{"formula": "SrTiO3/SrHfO3 superlattice (perovskite structure, (111) orientation)", "case": "1 and 1 cation planes in turn, stress-free", "xc": "r²SCAN+rVV10", "remark": "not checked against measurements", "energy of formation from the perovskites, 0.5 SrTiO3 + 0.5 SrHfO3 [meV per formula unit]": 61.8}